DFT results

* amorphous-phase InGaZnO4, O atom (bonded to 1 In, 1 Ga and 1 Zn at 1.83 to 2.16 Å), defect-free, quenched sample 2: DFT-r2SCAN (remark: such values missed their lab check; a learned potential made the glass) ¹⁷O quadrupolar coupling constant C_Q 4.81 MHz, EFG asymmetry parameter η 0.48